Simulation summary

Q: What does r2SCAN+rVV10 in VASP give for the coherent Fe/TiC(100) film-substrate system, with Fe strained to the bare substrate (remark: this method missed its lab check on wetting)?
A: The cohesive energy per atom of the first monolayer on the substrate, including film–substrate bonding, vs. free atoms (positive = bound) is 3.94 eV.

Q: What does r2SCAN+rVV10 give for pseudomorphic Pd/Cu(100) (remark: this method missed its lab check on wetting)?
A: The cohesive energy per atom of the first monolayer on the substrate, including film–substrate bonding, vs. free atoms (positive = bound) is 4.48 eV and the first-monolayer subsurface energy relative to the surface overlayer, per atom (negative if burial is favoured) is 0.05 eV.